| Compound | Case | Theory | Remark | Result |
|---|---|---|---|---|
| O vacancy in the near-interface region of amorphous HfO$_2$ on a single MoS$_2$ layer | layer: amorphous HfO$_2$, distance from interface 2: 4.3 Å, bonded atoms: 4 Hf | HSE06+D3(BJ) | one site in one model; one charge is only metastable; includes a wider rearrangement of the stack; not converged with the cell's size; a lower structure may be missing; this method missed its lab check; includes rebonding | unrelaxed +1 → +2 transition level above the valence band of monolayer MoS$_2$ 1.63 eV; structural relaxation energy after vertical charging, q = +1 to q = +2 1.80 eV; ΔQ = (Σ m$_i$ ΔR_i²)^½ between charge states +2 and +1 25.8 amu^½ Å |
| Mo at the Al site near the interface of a-Al$_2$O$_3$ on ML MoS$_2$ | layer: amorphous Al$_2$O$_3$, distance from interface 1: 2.3 Å, bonded atoms: 4 O | HSE06+D3(BJ) | one site in one model; one charge is only metastable; this method missed its lab check; includes rebonding | unrelaxed 0 → +1 transition level above the valence band of monolayer MoS$_2$ 0.78 eV; structural relaxation energy after vertical charging, q = 0 to q = +1 1.72 eV; ΔQ = (Σ m$_i$ ΔR_i²)^½ between charge states +1 and 0 15.6 amu^½ Å |